First-principles data

Within r²SCAN+U, SrLaNiRuO4 [#119] is found to have a calculated band gap of 0.00 eV.